Crystal & Space group & Theory & Worst-axis ρ$_{0λ}$ [×10⁻¹⁶ Ω m²] \\
\hline
ordered K$_{0.5}$Li$_{0.5}$AgCl$_3$ & P1, no. 1 & r²SCAN+rVV10 & 735 \\
Ba$_2$Co$_2$P$_2$N & C2/m, no. 12 & DFT-r2SCAN & 276 \\